| formula | space group | case | theory | remark | result |
|---|---|---|---|---|---|
| strontium platinum gold silicide Sr2Pt3AuSi4 | #115 | Au-197 Moessbauer spectrometry | r2SCAN | - | QS(Au) 0.53 mm/s; principal component of the electric field gradient at the gold site 5.04 ×10²¹ V/m²; gold electric field gradient (EFG) asymmetry parameter 0.00 |
| LaCuOSe(100) with a PbS(100) overlayer | - | - | r²SCAN+rVV10 with HSE06 band edges | this method missed its lab check | conduction band step from LaCuOSe to PbS -1.89 eV |
| NbP(101) deposited on Sc5Si3(0001) | - | - | r²SCAN+rVV10 | the work of separation and contact potential missed their lab checks | work per unit area to separate the interface into two free surfaces 2.95 J/m2; Φ(NbP) − Φ(Sc5Si3) 2.80 eV |
| ordered Mg0.5Cd0.5SnAs2 | #82 | Co substitutional on Sn (CoSn), Wyckoff 2d, x = 0, y = 0.5, z = 0.75 | HSE06 | - | trap level Et − Ev (-/2-) 0.56 eV; trap depth Ec − Et (-/2-) 0.28 eV |